{"formula": "B1 magnesium monoxide", "xc": "an optimally tuned hybrid (PBE-based)", "computed band gap indirectness (E_dir − Eg) from the optimally tuned hybrid [eV]": 0.00, "tuned fraction of short-range exact exchange [%]": 34.5, "WF spread Ω for the orbital used to tune the hybrid [Å²]": 0.88}
{"formula": "TaMoCN", "sg": "Cm", "xc": "r²SCAN", "volume per atom [Å^3/atom]": 10.6}
{"formula": "KBa2CaHf3TaO12", "sg": "P1, #1", "xc": "r²SCAN", "heat of formation [eV atom⁻¹]": -3.45}
{"formula": "VSi2O2N3", "sg": "Cmcm", "xc": "r²SCAN", "heat of formation [eV atom⁻¹]": -1.46}
{"formula": "BaZn2O3", "sg": "Immm, #71", "xc": "HSE", "total magnetic moment per atom [μ_B/atom]": 0.00}
{"formula": "HgSnS", "sg": "P21/m, #11", "case": "(001) face", "xc": "r2SCAN+rVV10", "surface energy σ [J/m^2]": 0.27}
{"formula": "Pt5SeS4", "sg": "P42/m, #84", "xc": "r²SCAN", "volume per atom [Å^3/atom]": 19.2}
{"formula": "Ti5NbTe2", "sg": "P-4m2, #115", "case": "spin-orbit: if heavy", "xc": "Eliashberg theory (on r2SCAN's linear response, with PBEsol's spin-orbit correction)", "superconducting transition temperature from isotropic Eliashberg theory [K]": 9.3, "anisotropic Migdal–Eliashberg critical temperature Tc (r²SCAN, SOC-corrected where applicable) [K]": 9.7, "EPC constant λ": 0.90, "ω_log (r2SCAN, with any SOC correction) [meV]": 16.8, "Sommerfeld coefficient γ (r2SCAN, SOC-corrected where applicable) [mJ/(mol K²)]": 40.66, "r2SCAN London penetration depth λL in the clean limit, including any SOC correction [nm]": 76}
{"formula": "anti-litharge copper monoiodide", "xc": "optB86b-vdW", "theoretical density [g/cm^3]": 6.04, "formation energy with respect to competing phases [meV/atom]": 31, "experimental value": "CuI (marshite, F-43m): density = 5.6 g/cm³ (given as specific gravity)"}
{"formula": "aluminium orthoborate", "sg": "P6322, #182", "case": "temperature: 300, grain: 20", "xc": "Boltzmann equation in PET-MAD, on a structure that the potential relaxed and DFT didn't", "mean phonon thermal conductivity κph at 300 K and 20 nm grain size from the Boltzmann transport equation with a machine-learned interatomic potential [W/m·K]": 11.35}
{"formula": "GdBiFe2O6", "sg": "P21/m, #11", "case": "(121) face", "xc": "r²SCAN", "surface energy σ [J/m^2]": 1.09}
{"formula": "LiTi3O4", "sg": "C2/m", "xc": "r²SCAN", "heat of formation [eV atom⁻¹]": -2.77}
{"formula": "half-Heusler ScAuSn", "case": "(110) face", "xc": "r²SCAN", "surface energy σ [J/m^2]": 1.44}
{"formula": "DyTaN2", "sg": "P63/mmc, #194", "case": "(10-11) face", "xc": "r²SCAN", "surface energy σ [J/m^2]": 2.28}
{"formula": "BaB2C8", "sg": "C2/c", "xc": "HSE", "heat of formation [eV atom⁻¹]": -0.17}
{"formula": "Cs2SnSi3As6", "sg": "C2/c, #15", "xc": "r²SCAN", "volume per atom [Å^3/atom]": 28.9}
{"formula": "Li2Ca4SbAsO2", "sg": "P4/mmm", "case": "(201) surface", "xc": "r2SCAN+rVV10", "surface energy σ [J/m^2]": 1.06}
{"formula": "cobaltous sulfide", "sg": "R3m, #160", "xc": "HSE", "computed E_gap [eV]": 0.00}
{"formula": "MnRuSn", "sg": "P4/nmm, #129", "xc": "r²SCAN", "heat of formation [eV atom⁻¹]": -0.14}
{"formula": "Zn2I3Br3", "sg": "C2", "xc": "r2SCANh", "static dielectric constant": 6.7}
{"formula": "Be6SiO8", "sg": "P-42m, #111", "xc": "HSE", "computed minimum direct band gap [eV]": 8.56}
{"formula": "pyrite-type ruthenium(IV) sulfide", "sg": "Pa-3, #205", "xc": "r²SCAN", "modulus of elasticity in shear [GPa]": 132, "E-modulus [GPa]": 319}
{"formula": "CoTe2", "sg": "P-3m1", "xc": "r2SCAN+rVV10", "theoretical density [g/cm^3]": 7.74, "formation energy with respect to competing phases [meV/atom]": 21, "energy of cohesion [eV atom⁻¹]": 3.50, "D(EF) [per eV per atom]": 0.45, "experimental value": "CoTe2 (marcasite, Pnnm): density = 8 g/cm³ (from X-ray cell), cohesive energy = 3.1 eV per atom (atomization enthalpy at 298 K, emf cell)"}
{"formula": "ErCoGa", "sg": "Pnma, #62", "xc": "r²SCAN", "theoretical density [g/cm^3]": 9.36, "formation energy with respect to competing phases [meV/atom]": 13, "D(EF) [per eV per atom]": 0.61}
{"formula": "ScVCoB6", "sg": "Pmma", "case": "(013) surface, no spin", "xc": "r²SCAN", "surface energy σ [J/m^2]": 2.32}
{"formula": "Cs2AgAlSb2", "sg": "Ibam", "xc": "r2SCAN+rVV10", "volume per atom [Å^3/atom]": 33.5}
{"formula": "BiTa3Se6", "sg": "P63/mcm, #193", "case": "temperature: 300", "xc": "Boltzmann equation in r2SCAN", "mean κ_lat at T = 300 K obtained by solving the phonon Boltzmann equation with r2SCAN force constants [W/m·K]": 3.68, "lattice thermal conductivity along the least conductive direction at 300 K (r2SCAN) [W/m·K]": 1.56, "ratio of the largest to the smallest principal lattice thermal conductivity at 300 K calculated with r2SCAN": 3, "mode-averaged phonon linewidth normalized by frequency at 300 K with the r2SCAN meta-GGA [%]": 1.0, "relative coherence contribution to the lattice thermal conductivity at 300 K (BTE, r2SCAN) [%]": 2.56}
{"formula": "Sr(VO)2(PO4)2", "sg": "Fdd2, #43", "xc": "r2SCAN+U", "remark": "the magnetic order is undecided", "total magnetic moment per atom [μ_B/atom]": 0.13}
{"formula": "Ir4Si3As", "sg": "Cmc21, #36", "xc": "r2SCAN, from the Fermi surface", "average plasma frequency [eV]": 3.34}
{"formula": "MgTi2WN4", "sg": "P63/mmc, #194", "xc": "GGA-PBEsol", "volume per atom [Å^3/atom]": 9.6}
{"formula": "CaPtO3", "sg": "Cmcm, #63", "case": "temperature: 300", "xc": "r²SCAN", "phonon thermal conductivity κph in the direction where it is highest, from the Boltzmann equation with r2SCAN at 300 K [W/m·K]": 45.83, "mean κ_lat at 300 K with no phonon–isotope scattering (r2SCAN phonon BTE) [W/m·K]": 27.02, "τ_4ph⁻¹/τ_tot⁻¹ for heat-carrying modes (r2SCAN-BTE, T = 300 K) [%]": 4.6, "r2SCAN BTE mean free path Λ50 at 50% thermal conductivity accumulation at 300 K [nm]": 48.0, "r2SCAN-BTE κl ∥ a at 300 K [W/m·K]": 45.83, "b-axis κl at T = 300 K obtained by solving the BTE with the r²SCAN functional [W/m·K]": 12.17}
{"formula": "InAl2S4", "sg": "Fd-3m, #227", "xc": "r²SCAN", "total magnetic moment per atom [μ_B/atom]": 0.00}